Simulation summary

## MoCuAl4 (#139), neutral Mo-site vacancy (V_Mo), 24-atom cell, from the pure elements
PBEsol results
E_f: 3.50 eV

## Sc3ZrSn2N2 (#156), neutral N-site vacancy (V_N) (next to 3 Sc and 3 Zr), 32-atom cell, from the pure elements
HSE06 results
remark: doubtful: it includes the strain energy of another functional's geometry
E_f: 4.45 eV

## CaOCl, neutral Cl-site vacancy (V_Cl) in a sheet, 24-atom cell, from the pure elements
LDA results
remark: doubtful: it includes the strain energy of another functional's geometry
E_f: 2.92 eV

## In5Ga2P3Sb4 (Cm), neutral In interstitial, 42-atom cell, from the pure elements
PET-OMat-S (machine-learned potential) results
E_f: 0.88 eV

## TiAu2Sn (#123), neutral Au-site vacancy (V_Au), 32-atom cell, from the pure elements
PBEsol results
E_f: 0.98 eV

## WPt6Zn (P4/mmm), neutral Pt-on-Zn antisite, 32-atom cell, from the pure elements
AM05 results
remark: doubtful: it includes the strain energy of another functional's geometry
E_f: 1.48 eV

## La2YO3 (#164), neutral La-site vacancy (V_La), 24-atom cell, from the pure elements
PBEsol results
E_f: 1.66 eV

## TaPt4 (#12), neutral interstitial N atom (N_i), 30-atom cell, Pt-rich
r²SCAN results
E_f: 0.94 eV

## Ge5Si2 (#44), neutral Ge-site vacancy (V_Ge) (site 5 of 6), 28-atom cell, Ge-rich
MS2 results
remark: doubtful: it includes the strain energy of another functional's geometry
E_f: 2.91 eV

## Si2GeSn (#24), neutral antisite Ge on the Si sublattice (Ge_Si) (next to 2 Ge and 2 Si), 32-atom cell, from the pure elements
PBEsol results
E_f: -0.04 eV

## SrZn3Ga2 (#191), neutral interstitial O atom (O_i), 36-atom cell, from the pure elements
MACE-MPA-0 (machine-learned potential) results
E_f: -3.09 eV

## MoZnInF6 (#149), neutral F-site vacancy (V_F), 27-atom cell, from the pure elements
HSE06 results
remark: doubtful: it includes the strain energy of another functional's geometry
E_f: 5.26 eV